DFT-PBEsol predicts that AgCsSe (Cmcm, no. 63) has a mean atomic volume of 38.8 A^3/atom.

M06-SX predicts that Ga2Mn2S5 (P-3m1, no. 164) (spins ferromagnetic) has a highest spin magnetic moment among all atomic sites of 4.552 Bohr magnetons.

HSE12s predicts that Rh2CrTe4 (C2/m, no. 12) has a calculated E_gap of 0.00 eV.

PBEsol+D3(BJ) gives SnAuBa (P-6m2, no. 187) a DOS near EF (about ±0.2 eV) of 0.482 states/eV per atom and a mean carrier speed at the Fermi energy of 5.018 10⁵ m/s.